CdS in P6_3mc, P_S, 2a position with (x, y, z) = (0, 0, 0.19) by HSE → ε(2+/+) − Ev 0.30 eV, Ec − ε(2+/+) 1.88 eV, ε(+/0) − Ev 0.73 eV, Ec − ε(+/0) 1.45 eV, ε(0/-) − Ev 0.90 eV, Ec − ε(0/-) 1.28 eV
hexagonal NiMnGe(10-10) in P6_3/mmc, a half-occupied layer of Mn termination above NiGe by r²SCAN → Δz of surface Mn (positive away from the slab center) -0.23 Å
Nb3Sb2Te5 in I-43m, V_Te, growth environment most conducive to this defect, lattice site 8c (0.34, 0.34, 0.34) by r2SCAN with HSE06 band edges → defect formation energy ΔHD,q (q = -4, EF = EV) 6.95 eV
Ir2Bi2O7 in Fd-3m, dilute Au impurity by r²SCAN (remark: it replaces Bi; with a chemical potential of -1.61 eV for the replaced atom) → solution energy referenced to the solute's elemental chemical potential 0.74 eV
NiTaP in Pnma by r²SCAN → cell volume per atom 13 A^3/atom
Fe4CaBaO8(0001) in P-31m, a half-occupied layer of BaO2 termination above 2 Fe by r2SCAN+U → calculated band gap energy at the crystal face 1.35 eV
Sn3CoMn2(110) in Cmmm, a half-occupied layer of MnSn termination above Sn by r²SCAN → Δz of surface Sn (positive away from the slab center) -0.04 Å, Δz of surface Mn (positive away from the slab center) -0.11 Å
Zr3GeO8 in I-42m, Ge_i, growth conditions most conducive to defect formation by r2SCAN with HSE06 band edges (remark: further charges may be stable) → formation energy for EF in the middle of the band gap 4.73 eV
Janus SnSeS, Ni_Sn, growth conditions most conducive to defect formation by r2SCAN+rVV10 with HSE06 band edges → formation energy for EF in the middle of the band gap 0.80 eV
BZT (Ta2ZnBa3O9), (10-10) slab, a half-occupied layer of BaZnO termination above 2 O, from the bulk band edges by r²SCAN → CBM depth below vacuum 1.3 eV
NiMn0.25Cu0.75F6 in R-3, chemically disordered alloy by r2SCAN+U → E_form -1.9 eV atom⁻¹
Mg5Rh2 in P63/mmc, (0001) surface, ending in Mg over 3 Mg by r²SCAN → work function Φ 3.4 eV
Ni3FeCa2Ge4(100) in P-4m2, CaNi2Ge2 termination above CaFeNiGe2 by r²SCAN → work function Φ 3.9 eV
wurtzite GaN in P6_3mc, Ca_Ga-Ge_Ga associate by HSE → total magnetization for charge state q = +1 1 μB, total magnetization for charge state q = 0 0 μB
AgAl0.733Sc0.267O2 in R-3m, random alloy by r²SCAN → ΔH_mix 29.2 meV per atom, mixing enthalpy interaction parameter 0.598 eV per shared site, density 6.09 g/cm³, relative volume of mixing ΔV_mix/V_Vegard -0.1 %
NaBeInF4 in P21/m by r2SCAN+rVV10 → monolayer thickness excluding van der Waals radii 5.33 Å, layer-to-layer distance in the crystal 7.50 Å, distance of closest approach between atoms of different layers 3.56 Å